Calculated properties

a shorted capacitor of wurtzite Al0.67Sc0.33N (0001) between Mo(110) electrodes, 8 cation planes thick, ordered alloy with zigzag chains of the rarer cation, bcc Mo strained to fit the film, abrupt single-domain model, with Pt in place of the metal of the electrode's first plane at its top interface, polarized away from the top interface, planes counted from the interface that the polarization points away from | r2SCAN+rVV10 (remark: not checked against measurements; an electrode reconstructed) | out-of-plane polar cation–anion displacement δz in cation plane 1 0.45 Å | out-of-plane polar cation–anion displacement δz in cation plane 2 0.48 Å | out-of-plane polar cation–anion displacement δz in cation plane 3 0.48 Å | out-of-plane polar cation–anion displacement δz in cation plane 4 0.49 Å | out-of-plane polar cation–anion displacement δz in cation plane 5 0.49 Å | out-of-plane polar cation–anion displacement δz in cation plane 6 0.49 Å
wurtzite Al0.67Sc0.33N(0001) film sandwiched between two Pt(111) electrodes under short-circuit boundary conditions, 8 cation planes thick, ordered alloy with zigzag chains of the rarer cation, fcc Pt strained to fit the film, abrupt single-domain model, polarized from bottom to top, with one added N atom in the top electrode, one per 55 Å², neutral cell, planes counted from the interface that the polarization points away from | r2SCAN+rVV10 (remark: not checked against measurements) | out-of-plane polar cation–anion displacement δz in cation plane 1 0.44 Å | out-of-plane polar cation–anion displacement δz in cation plane 2 0.51 Å | out-of-plane polar cation–anion displacement δz in cation plane 3 0.51 Å | out-of-plane polar cation–anion displacement δz in cation plane 4 0.51 Å | out-of-plane polar cation–anion displacement δz in cation plane 5 0.51 Å | out-of-plane polar cation–anion displacement δz in cation plane 6 0.51 Å
short-circuited Ru(0001)/Hf0.5Zr0.5O2(111)/Ru(0001) capacitor with a polar Pca2_1 film, 6 cation planes thick, ordered alloy, hcp Ru strained to fit the film, abrupt single-domain model, polarization counted from cubic fluorite, with Sn in place of all the outermost cations at its top interface, polarized away from the top interface, planes counted from the interface that the polarization points away from | r2SCAN+rVV10 (remark: not checked against measurements; the film became distorted at an interface) | out-of-plane polar cation–anion displacement δz in cation plane 1 0.20 Å | out-of-plane polar cation–anion displacement δz in cation plane 2 0.12 Å | out-of-plane polar cation–anion displacement δz in cation plane 3 0.14 Å | out-of-plane polar cation–anion displacement δz in cation plane 4 0.14 Å | out-of-plane polar cation–anion displacement δz in cation plane 5 0.14 Å | out-of-plane polar cation–anion displacement δz in cation plane 6 0.19 Å
wurtzite Al0.86B0.14N(0001) film sandwiched between two Mo(111) electrodes under short-circuit boundary conditions, 8 cation planes thick, ordered alloy with zigzag chains of the rarer cation, bcc Mo strained to fit the film, abrupt single-domain model, planes counted from the interface that the polarization points away from | r2SCAN+rVV10 (remark: not checked against measurements) | out-of-plane polar cation–anion displacement δz in cation plane 1 0.53 Å | out-of-plane polar cation–anion displacement δz in cation plane 2 0.55 Å | out-of-plane polar cation–anion displacement δz in cation plane 3 0.55 Å | out-of-plane polar cation–anion displacement δz in cation plane 4 0.54 Å | out-of-plane polar cation–anion displacement δz in cation plane 5 0.55 Å | out-of-plane polar cation–anion displacement δz in cation plane 6 0.55 Å
a shorted capacitor of tetragonal (P4mm) BaTiO3 (001) between O-ended IrO2(110) electrodes, 11 cation planes thick, ending in BaO, rutile IrO2 strained to fit the film, single domain, polarity named as it started, planes counted from the interface that the polarization points away from | r2SCAN+rVV10 (remark: not checked against measurements; the film didn't stay uniform, so its phase and any polarization are only the starting ones; an interface reacted) | out-of-plane polar cation–anion displacement δz in cation plane 1 0.53 Å | out-of-plane polar cation–anion displacement δz in cation plane 2 0.18 Å | out-of-plane polar cation–anion displacement δz in cation plane 3 0.05 Å | out-of-plane polar cation–anion displacement δz in cation plane 4 0.10 Å | out-of-plane polar cation–anion displacement δz in cation plane 5 0.08 Å | out-of-plane polar cation–anion displacement δz in cation plane 6 0.10 Å
a shorted capacitor of tetragonal (P4mm) BaTiO3 (001) between Pt(001) electrodes, 17 cation planes thick, ending in TiO2, fcc Pt strained to fit the film, abrupt single-domain model, with Al in place of all the outermost cations at its top interface, polarized toward the top interface, reached by spontaneous reversal from the opposite polarity, planes counted from the interface that the polarization points away from | r2SCAN+rVV10 (remark: not checked against measurements) | out-of-plane polar cation–anion displacement δz in cation plane 1 0.03 Å | out-of-plane polar cation–anion displacement δz in cation plane 2 0.10 Å | out-of-plane polar cation–anion displacement δz in cation plane 3 0.11 Å | out-of-plane polar cation–anion displacement δz in cation plane 4 0.09 Å | out-of-plane polar cation–anion displacement δz in cation plane 5 0.11 Å | out-of-plane polar cation–anion displacement δz in cation plane 6 0.09 Å
shorted metal/ferroelectric/metal capacitor with a tetragonal BaTiO3 (001) film (space group P4mm) between a SrO-ended SrRuO3(001) bottom contact and an Ir(001) top contact, 17 cation planes thick, ending in TiO2, cubic perovskite SrRuO3 and fcc Ir strained to fit the film, abrupt single-domain model, polarized away from the top interface, reached by spontaneous reversal from the opposite polarity, planes counted from the interface that the polarization points away from | r2SCAN+rVV10 (remark: not checked against measurements) | out-of-plane polar cation–anion displacement δz in cation plane 1 0.03 Å | out-of-plane polar cation–anion displacement δz in cation plane 2 0.14 Å | out-of-plane polar cation–anion displacement δz in cation plane 3 0.12 Å | out-of-plane polar cation–anion displacement δz in cation plane 4 0.11 Å | out-of-plane polar cation–anion displacement δz in cation plane 5 0.13 Å | out-of-plane polar cation–anion displacement δz in cation plane 6 0.11 Å
ferroelectric t-PbZr0.5Ti0.5O3(001) (P4mm) between (001)-oriented platinum plates with no voltage across them, 16 cation planes thick, ending in (Zr,Ti)O2 below and PbO above, ordered alloy, fcc Pt strained to fit the film, abrupt single-domain model, polarized away from the top interface, planes counted from the interface that the polarization points away from | r2SCAN+rVV10 (remark: not checked against measurements) | out-of-plane polar cation–anion displacement δz in cation plane 1 0.48 Å | out-of-plane polar cation–anion displacement δz in cation plane 2 0.30 Å | out-of-plane polar cation–anion displacement δz in cation plane 3 0.42 Å | out-of-plane polar cation–anion displacement δz in cation plane 4 0.32 Å | out-of-plane polar cation–anion displacement δz in cation plane 5 0.43 Å | out-of-plane polar cation–anion displacement δz in cation plane 6 0.32 Å